Calculated properties

Calculations on AlNbN$_{2}$Br$_{2}$ (Pm, no. 6) with PBE+D3(BJ) yield a theoretical direct band gap of 1.955 eV.